First-principles data

α-cristobalite SiO2(101) with 4.9 single silanols per nm², band of the N-H stretch of hydrogen-bonded NH2 bonded to Mo (one mode per cell) at the reacting site after the step O-MoOCl3* + NH3 → O-MoOCl2(NH2)* + HCl (earlier: MoOCl4 binds at O-H and loses Cl as HCl), 1.6 nm² cell by r2SCAN+rVV10 (remark: not checked against measurements; the product may have lower forms) -> infrared intensity per cell for polarization perpendicular to the surface 75 km/mol